Computed values

[one-shot HSE06 on r2SCAN+rVV10 orbitals and geometries] vacuum-separated Hf0.5Zr0.5O2 (101) slab containing 6 cation planes and constructed from the non-centrosymmetric orthorhombic structure (space group Pca2_1), polar axis c, Hf and Zr in alternate planes, with 1 × (OH⁻ added on the positive face and H⁺ added on the negative face) per 37 Å² cell (remark: not checked against measurements; sensitive to the arrangement of H; the k-mesh can miss a band edge): ionization potential (IP) on the positive-polarization side = 6.98 eV, ionization potential of the negatively polarized surface = 6.95 eV, electron affinity of the positive polar surface = 1.44 eV, E_vac − E_CBM at the negative polar face = 1.40 eV, calculated bandgap energy (counting any surface states) = 5.54 eV
[r2SCAN+rVV10] vacuum-separated ZrO2 (111) slab containing 5 cation planes and constructed from the non-centrosymmetric orthorhombic structure (space group Pca2_1), polar axis c, with 4 H2O taken up on each face per 46 Å² cell (remark: the same calculation in HSE06 missed its lab check; some molecules are loosely bound and turn easily; sensitive to the arrangement of H; the k-mesh can miss a band edge): ionization energy (IE) from the bulk VBM at the face with positive polarization charge = 5.18 eV, IP (bulk VBM, P⁻ surface) = 8.26 eV
[r2SCAN+rVV10] vacuum-separated HfO2 (101) slab containing 8 cation planes and constructed from the non-centrosymmetric orthorhombic structure (space group Pca2_1), polar axis c, 1×2 cell, with 1 × (OH⁻ added on the positive face and H⁺ added on the negative face) per 73 Å² cell (remark: the same calculation in HSE06 missed its lab check; sensitive to the arrangement of H; the k-mesh can miss a band edge): ionization energy (IE) from the bulk VBM at the face with positive polarization charge = 6.18 eV, IP (bulk VBM, P⁻ surface) = 7.11 eV